With r2SCAN meta-GGA, we obtain for Be1 Se2 Zn1 (space group P4̄m2, No. 115) a modulus of rigidity (G) of 40.3 GPa, a Young's modulus of 102 GPa, a negative ratio of transverse to axial strain of 0.26, a calculated density of 4.85 g/cm^3, a modulus of hydrostatic compression of 71.9 GPa and a universal anisotropic index of 0.50. Calculations on Ag9 Au2 Zn1 (space group P4/mmm, No. 123) with r2SCAN meta-GGA yield a modulus of rigidity (G) of 28.8 GPa, a Young's modulus of 79.4 GPa, a negative ratio of transverse to axial strain of 0.38, a calculated density of 11.6 g/cm^3, a modulus of hydrostatic compression of 111 GPa and a universal anisotropic index of 1.5. Calculations on Ag1 Au2 (space group Immm, No. 71) with r2SCAN meta-GGA yield a modulus of rigidity (G) of 26.9 GPa, a Young's modulus of 75.8 GPa, a negative ratio of transverse to axial strain of 0.41, a calculated density of 15.9 g/cm^3, a modulus of hydrostatic compression of 136 GPa and a universal anisotropic index of 1.0. Calculations on Fe1 Ni8 (space group I4/mmm, No. 139) with r2SCAN meta-GGA yield a modulus of rigidity (G) of 108 GPa, a Young's modulus of 279 GPa, a negative ratio of transverse to axial strain of 0.29, a calculated density of 9.13 g/cm^3, a modulus of hydrostatic compression of 219 GPa and a universal anisotropic index of 0.89. Calculations on Th2Hg (space group I4/mcm) with r2SCAN meta-GGA yield a modulus of rigidity (G) of 26.9 GPa, a Young's modulus of 72.0 GPa, a negative ratio of transverse to axial strain of 0.34, a calculated density of 12.4 g/cm^3, a modulus of hydrostatic compression of 74.4 GPa and a universal anisotropic index of 0.04. Calculations on Cu2 Ge1 Ni1 S4 (space group C2, No. 5) with r2SCAN meta-GGA yield a modulus of rigidity (G) of 36.2 GPa, a Young's modulus of 94.8 GPa, a negative ratio of transverse to axial strain of 0.31, a calculated density of 4.48 g/cm^3, a modulus of hydrostatic compression of 83.4 GPa and a universal anisotropic index of 0.83. Calculations on La5 Pb3 Se1 (space group P6₃/mcm, No. 193) with r2SCAN meta-GGA yield a modulus of rigidity (G) of 30.9 GPa, a Young's modulus of 77.7 GPa, a negative ratio of transverse to axial strain of 0.26, a calculated density of 7.83 g/cm^3, a modulus of hydrostatic compression of 52.0 GPa and a universal anisotropic index of 0.25. With r2SCAN meta-GGA, we obtain for Cr4GaAl (space group P4/mmm) a modulus of rigidity (G) of 108 GPa, a Young's modulus of 242 GPa, a negative ratio of transverse to axial strain of 0.12, a calculated density of 6.29 g/cm^3, a modulus of hydrostatic compression of 105 GPa and a universal anisotropic index of 0.41.